First-principles data

Compound; Space group; Functional; Remark; Result; experimental value
stannite CuZn2GaSe4; I-42m; HSE; -; "lattice contribution to the a-axis thermal conductivity at 300 K (HSE06 + BTE) 8.12 W/m-K; HSE06 phonon thermal conductivity in the b direction at 300 K from Boltzmann transport theory 8.12 W/m-K; lattice thermal cond. κ_latt ∥ c (T = 300 K, HSE06, Boltzmann eq.) 9.26 W/m-K; Λ at κ_cum/κL = 0.5 (HSE06 phonon BTE, 300 K) 133.6 nm; HSE06-BTE average κ_lat at 300 K with no isotope scattering 8.63 W/m-K; HSE06 four-phonon scattering fraction for heat-carrying modes at 300 K 12.9 %"; -
orthorhombic ZnSnN2; #33; HSE; -; "lattice contribution to the a-axis thermal conductivity at 300 K (HSE06 + BTE) 45.73 W/m-K; HSE06 phonon thermal conductivity in the b direction at 300 K from Boltzmann transport theory 44.31 W/m-K; lattice thermal cond. κ_latt ∥ c (T = 300 K, HSE06, Boltzmann eq.) 47.87 W/m-K; Λ at κ_cum/κL = 0.5 (HSE06 phonon BTE, 300 K) 263.5 nm; HSE06-BTE average κ_lat at 300 K with no isotope scattering 52.95 W/m-K; fraction of the scattering of heat-carrying phonons arising from four-phonon (4ph) processes in an HSE06 Boltzmann transport calculation at 300 K 4.8 %"; -
Cu2AlBS4; #82; HSE; -; "lattice contribution to the a-axis thermal conductivity at 300 K (HSE06 + BTE) 5.75 W/m-K; HSE06 phonon thermal conductivity in the b direction at 300 K from Boltzmann transport theory 5.75 W/m-K; lattice thermal cond. κ_latt ∥ c (T = 300 K, HSE06, Boltzmann eq.) 6.91 W/m-K; Λ at κ_cum/κL = 0.5 (HSE06 phonon BTE, 300 K) 147.9 nm; HSE06-BTE average κ_lat at 300 K with no isotope scattering 6.19 W/m-K; fraction of the scattering of heat-carrying phonons arising from four-phonon (4ph) processes in an HSE06 Boltzmann transport calculation at 300 K 11.2 %"; -
wurtzite AlN; P63mc; HSE; -; "lattice contribution to the a-axis thermal conductivity at 300 K (HSE06 + BTE) 351.14 W/m-K; HSE06 phonon thermal conductivity in the b direction at 300 K from Boltzmann transport theory 351.14 W/m-K; lattice thermal cond. κ_latt ∥ c (T = 300 K, HSE06, Boltzmann eq.) 314.64 W/m-K; Λ at κ_cum/κL = 0.5 (HSE06 phonon BTE, 300 K) 275.2 nm; HSE06-BTE average κ_lat at 300 K with no isotope scattering 339.30 W/m-K; fraction of the scattering of heat-carrying phonons arising from four-phonon (4ph) processes in an HSE06 Boltzmann transport calculation at 300 K 2.1 %"; thermal conductivity 180 W/(m K) (ceramic, sintered), thermal conductivity 285 W/(m K) (300 K)
ordered BeGeAs0.5P1.5; #5; HSE; -; "lattice contribution to the a-axis thermal conductivity at 300 K (HSE06 + BTE) 58.69 W/m-K; HSE06 phonon thermal conductivity in the b direction at 300 K from Boltzmann transport theory 53.24 W/m-K; lattice thermal cond. κ_latt ∥ c (T = 300 K, HSE06, Boltzmann eq.) 54.93 W/m-K; Λ at κ_cum/κL = 0.5 (HSE06 phonon BTE, 300 K) 506.0 nm; HSE06-BTE average κ_lat at 300 K with no isotope scattering 62.81 W/m-K; fraction of the scattering of heat-carrying phonons arising from four-phonon (4ph) processes in an HSE06 Boltzmann transport calculation at 300 K 5.0 %"; -
orthorhombic CaZrO3; #62; HSE; -; "lattice contribution to the a-axis thermal conductivity at 300 K (HSE06 + BTE) 3.98 W/m-K; HSE06 phonon thermal conductivity in the b direction at 300 K from Boltzmann transport theory 4.64 W/m-K; lattice thermal cond. κ_latt ∥ c (T = 300 K, HSE06, Boltzmann eq.) 4.52 W/m-K; Λ at κ_cum/κL = 0.5 (HSE06 phonon BTE, 300 K) 24.2 nm; HSE06-BTE average κ_lat at 300 K with no isotope scattering 4.41 W/m-K; fraction of the scattering of heat-carrying phonons arising from four-phonon (4ph) processes in an HSE06 Boltzmann transport calculation at 300 K 14.7 %"; thermal conductivity 4.6 W/(m K) (commercial dielectric ceramic grade)
LaGdO2; #166; HSE; "without scattering by electrons or spins, k-mesh untested; metallic, and in good metals electrons carry most of the heat; the lattice part leaves out scattering by electrons, so may be too high"; "lattice contribution to the a-axis thermal conductivity at 300 K (HSE06 + BTE) 29.77 W/m-K; HSE06 phonon thermal conductivity in the b direction at 300 K from Boltzmann transport theory 29.77 W/m-K; lattice thermal cond. κ_latt ∥ c (T = 300 K, HSE06, Boltzmann eq.) 17.93 W/m-K; HSE06-BTE average κ_lat at 300 K with no isotope scattering 27.52 W/m-K; κph at 300 K along the most thermally conductive direction, from the BTE at the HSE06 level 29.77 W/m-K"; -
AgCuZnSiTe4; I-4; HSE; -; "lattice contribution to the a-axis thermal conductivity at 300 K (HSE06 + BTE) 3.03 W/m-K; HSE06 phonon thermal conductivity in the b direction at 300 K from Boltzmann transport theory 3.03 W/m-K; lattice thermal cond. κ_latt ∥ c (T = 300 K, HSE06, Boltzmann eq.) 2.29 W/m-K; Λ at κ_cum/κL = 0.5 (HSE06 phonon BTE, 300 K) 78.5 nm; HSE06-BTE average κ_lat at 300 K with no isotope scattering 2.84 W/m-K; fraction of the scattering of heat-carrying phonons arising from four-phonon (4ph) processes in an HSE06 Boltzmann transport calculation at 300 K 15.2 %"; -
KZnAs; #194; HSE; -; "lattice contribution to the a-axis thermal conductivity at 300 K (HSE06 + BTE) 4.42 W/m-K; HSE06 phonon thermal conductivity in the b direction at 300 K from Boltzmann transport theory 4.42 W/m-K; lattice thermal cond. κ_latt ∥ c (T = 300 K, HSE06, Boltzmann eq.) 1.32 W/m-K; Λ at κ_cum/κL = 0.5 (HSE06 phonon BTE, 300 K) 19.4 nm; HSE06-BTE average κ_lat at 300 K with no isotope scattering 3.44 W/m-K; fraction of the scattering of heat-carrying phonons arising from four-phonon (4ph) processes in an HSE06 Boltzmann transport calculation at 300 K 18.1 %"; -
Te2SeO7; #31; HSE06+D3; -; "lattice contribution to the a-axis thermal conductivity at 300 K (HSE06 + BTE) 1.49 W/m-K; HSE06 phonon thermal conductivity in the b direction at 300 K from Boltzmann transport theory 1.34 W/m-K; lattice thermal cond. κ_latt ∥ c (T = 300 K, HSE06, Boltzmann eq.) 2.29 W/m-K; fraction of the scattering of heat-carrying phonons arising from four-phonon (4ph) processes in an HSE06 Boltzmann transport calculation at 300 K 14.9 %; κph at 300 K along the most thermally conductive direction, from the BTE at the HSE06 level 2.29 W/m-K; Λ at κ_cum/κL = 0.5 (HSE06 phonon BTE, 300 K) 16.4 nm"; -
CuHg2AlS4; #82; HSE; -; "lattice contribution to the a-axis thermal conductivity at 300 K (HSE06 + BTE) 1.40 W/m-K; HSE06 phonon thermal conductivity in the b direction at 300 K from Boltzmann transport theory 1.40 W/m-K; lattice thermal cond. κ_latt ∥ c (T = 300 K, HSE06, Boltzmann eq.) 1.26 W/m-K; Λ at κ_cum/κL = 0.5 (HSE06 phonon BTE, 300 K) 86.9 nm; HSE06-BTE average κ_lat at 300 K with no isotope scattering 1.36 W/m-K; fraction of the scattering of heat-carrying phonons arising from four-phonon (4ph) processes in an HSE06 Boltzmann transport calculation at 300 K 33.1 %"; -
8H-SiC; -; HSE; -; "lattice contribution to the a-axis thermal conductivity at 300 K (HSE06 + BTE) 432.98 W/m-K; HSE06 phonon thermal conductivity in the b direction at 300 K from Boltzmann transport theory 432.98 W/m-K; lattice thermal cond. κ_latt ∥ c (T = 300 K, HSE06, Boltzmann eq.) 286.96 W/m-K; Λ at κ_cum/κL = 0.5 (HSE06 phonon BTE, 300 K) 638.9 nm; HSE06-BTE average κ_lat at 300 K with no isotope scattering 437.68 W/m-K; fraction of the scattering of heat-carrying phonons arising from four-phonon (4ph) processes in an HSE06 Boltzmann transport calculation at 300 K 1.1 %"; "SiC (4H, P63mc): thermal conductivity 345 W/(m K) (single crystal, along c, 300 K, semi-insulating); SiC (6H, P63mc): thermal conductivity 4.9 W/(cm K) (in the basal plane, 298 K)"
YSc2N3; #164; HSE; -; "lattice contribution to the a-axis thermal conductivity at 300 K (HSE06 + BTE) 16.76 W/m-K; HSE06 phonon thermal conductivity in the b direction at 300 K from Boltzmann transport theory 16.76 W/m-K; lattice thermal cond. κ_latt ∥ c (T = 300 K, HSE06, Boltzmann eq.) 15.05 W/m-K; Λ at κ_cum/κL = 0.5 (HSE06 phonon BTE, 300 K) 36.7 nm; HSE06-BTE average κ_lat at 300 K with no isotope scattering 16.19 W/m-K; fraction of the scattering of heat-carrying phonons arising from four-phonon (4ph) processes in an HSE06 Boltzmann transport calculation at 300 K 5.9 %"; -
Cu2ZnGeTeS3; #8; HSE; -; "lattice contribution to the a-axis thermal conductivity at 300 K (HSE06 + BTE) 6.61 W/m-K; HSE06 phonon thermal conductivity in the b direction at 300 K from Boltzmann transport theory 5.33 W/m-K; lattice thermal cond. κ_latt ∥ c (T = 300 K, HSE06, Boltzmann eq.) 5.98 W/m-K; Λ at κ_cum/κL = 0.5 (HSE06 phonon BTE, 300 K) 131.6 nm; HSE06-BTE average κ_lat at 300 K with no isotope scattering 5.97 W/m-K; fraction of the scattering of heat-carrying phonons arising from four-phonon (4ph) processes in an HSE06 Boltzmann transport calculation at 300 K 13.8 %"; -
X1-Gd2SiO5; -; HSE; without scattering by spins; "lattice contribution to the a-axis thermal conductivity at 300 K (HSE06 + BTE) 2.07 W/m-K; HSE06 phonon thermal conductivity in the b direction at 300 K from Boltzmann transport theory 1.87 W/m-K; lattice thermal cond. κ_latt ∥ c (T = 300 K, HSE06, Boltzmann eq.) 2.21 W/m-K; HSE06-BTE average κ_lat at 300 K with no isotope scattering 2.07 W/m-K; κph at 300 K along the most thermally conductive direction, from the BTE at the HSE06 level 2.25 W/m-K"; thermal conductivity 3 W/(m K) (monoclinic P, single crystal)
MnPd5S; #123; HSE; "without scattering by electrons or spins, k-mesh untested; metallic, and in good metals electrons carry most of the heat; the lattice part leaves out scattering by electrons, so may be too high"; "lattice contribution to the a-axis thermal conductivity at 300 K (HSE06 + BTE) 4.60 W/m-K; HSE06 phonon thermal conductivity in the b direction at 300 K from Boltzmann transport theory 4.60 W/m-K; lattice thermal cond. κ_latt ∥ c (T = 300 K, HSE06, Boltzmann eq.) 1.71 W/m-K; HSE06-BTE average κ_lat at 300 K with no isotope scattering 3.67 W/m-K; κph at 300 K along the most thermally conductive direction, from the BTE at the HSE06 level 4.60 W/m-K"; -
Sm2Te3; #62; HSE; k-mesh untested; "lattice contribution to the a-axis thermal conductivity at 300 K (HSE06 + BTE) 1.54 W/m-K; HSE06 phonon thermal conductivity in the b direction at 300 K from Boltzmann transport theory 2.21 W/m-K; lattice thermal cond. κ_latt ∥ c (T = 300 K, HSE06, Boltzmann eq.) 1.35 W/m-K; HSE06-BTE average κ_lat at 300 K with no isotope scattering 1.73 W/m-K; κph at 300 K along the most thermally conductive direction, from the BTE at the HSE06 level 2.21 W/m-K"; -
dolomite-type BaSn(BO3)2; -; HSE; -; "lattice contribution to the a-axis thermal conductivity at 300 K (HSE06 + BTE) 5.53 W/m-K; HSE06 phonon thermal conductivity in the b direction at 300 K from Boltzmann transport theory 5.53 W/m-K; lattice thermal cond. κ_latt ∥ c (T = 300 K, HSE06, Boltzmann eq.) 2.77 W/m-K; Λ at κ_cum/κL = 0.5 (HSE06 phonon BTE, 300 K) 28.3 nm; HSE06-BTE average κ_lat at 300 K with no isotope scattering 4.66 W/m-K; fraction of the scattering of heat-carrying phonons arising from four-phonon (4ph) processes in an HSE06 Boltzmann transport calculation at 300 K 13.8 %"; thermal conductivity 5.4 W/(m K) (low-temperature cofired ceramic), thermal conductivity 5.3 W/(m K) (dolomite type, ceramic)
MgBeTe2; #122; HSE; -; "lattice contribution to the a-axis thermal conductivity at 300 K (HSE06 + BTE) 17.03 W/m-K; HSE06 phonon thermal conductivity in the b direction at 300 K from Boltzmann transport theory 17.03 W/m-K; lattice thermal cond. κ_latt ∥ c (T = 300 K, HSE06, Boltzmann eq.) 14.85 W/m-K; Λ at κ_cum/κL = 0.5 (HSE06 phonon BTE, 300 K) 101.9 nm; HSE06-BTE average κ_lat at 300 K with no isotope scattering 18.69 W/m-K; fraction of the scattering of heat-carrying phonons arising from four-phonon (4ph) processes in an HSE06 Boltzmann transport calculation at 300 K 13.4 %"; -
β-NaAlO2; -; HSE; -; "lattice contribution to the a-axis thermal conductivity at 300 K (HSE06 + BTE) 7.51 W/m-K; HSE06 phonon thermal conductivity in the b direction at 300 K from Boltzmann transport theory 10.13 W/m-K; lattice thermal cond. κ_latt ∥ c (T = 300 K, HSE06, Boltzmann eq.) 8.56 W/m-K; Λ at κ_cum/κL = 0.5 (HSE06 phonon BTE, 300 K) 54.4 nm; HSE06-BTE average κ_lat at 300 K with no isotope scattering 8.75 W/m-K; fraction of the scattering of heat-carrying phonons arising from four-phonon (4ph) processes in an HSE06 Boltzmann transport calculation at 300 K 7.6 %"; -
YAlTeO6; #163; HSE; -; "lattice contribution to the a-axis thermal conductivity at 300 K (HSE06 + BTE) 12.70 W/m-K; HSE06 phonon thermal conductivity in the b direction at 300 K from Boltzmann transport theory 12.70 W/m-K; lattice thermal cond. κ_latt ∥ c (T = 300 K, HSE06, Boltzmann eq.) 9.67 W/m-K; Λ at κ_cum/κL = 0.5 (HSE06 phonon BTE, 300 K) 45.8 nm; HSE06-BTE average κ_lat at 300 K with no isotope scattering 11.79 W/m-K; fraction of the scattering of heat-carrying phonons arising from four-phonon (4ph) processes in an HSE06 Boltzmann transport calculation at 300 K 2.4 %"; -
Ca2GeO4; P-3m1; HSE; -; "lattice contribution to the a-axis thermal conductivity at 300 K (HSE06 + BTE) 2.96 W/m-K; HSE06 phonon thermal conductivity in the b direction at 300 K from Boltzmann transport theory 2.96 W/m-K; lattice thermal cond. κ_latt ∥ c (T = 300 K, HSE06, Boltzmann eq.) 6.57 W/m-K; Λ at κ_cum/κL = 0.5 (HSE06 phonon BTE, 300 K) 13.4 nm; HSE06-BTE average κ_lat at 300 K with no isotope scattering 4.23 W/m-K; fraction of the scattering of heat-carrying phonons arising from four-phonon (4ph) processes in an HSE06 Boltzmann transport calculation at 300 K 10.2 %"; Ca2GeO4 (cunyite, Pnma): thermal conductivity 0.03 W/(cm K) (298 K, Cr4+-doped laser crystal)
pyrite-type ZnSe2; #205; HSE; -; "lattice contribution to the a-axis thermal conductivity at 300 K (HSE06 + BTE) 1.49 W/m-K; HSE06 phonon thermal conductivity in the b direction at 300 K from Boltzmann transport theory 1.49 W/m-K; lattice thermal cond. κ_latt ∥ c (T = 300 K, HSE06, Boltzmann eq.) 1.49 W/m-K; Λ at κ_cum/κL = 0.5 (HSE06 phonon BTE, 300 K) 12.1 nm; HSE06-BTE average κ_lat at 300 K with no isotope scattering 1.50 W/m-K; fraction of the scattering of heat-carrying phonons arising from four-phonon (4ph) processes in an HSE06 Boltzmann transport calculation at 300 K 11.7 %"; -
double perovskite Sr2InNbO6; #14; HSE; -; "lattice contribution to the a-axis thermal conductivity at 300 K (HSE06 + BTE) 3.67 W/m-K; HSE06 phonon thermal conductivity in the b direction at 300 K from Boltzmann transport theory 3.50 W/m-K; lattice thermal cond. κ_latt ∥ c (T = 300 K, HSE06, Boltzmann eq.) 3.71 W/m-K; Λ at κ_cum/κL = 0.5 (HSE06 phonon BTE, 300 K) 25.0 nm; HSE06-BTE average κ_lat at 300 K with no isotope scattering 3.66 W/m-K; fraction of the scattering of heat-carrying phonons arising from four-phonon (4ph) processes in an HSE06 Boltzmann transport calculation at 300 K 9.7 %"; -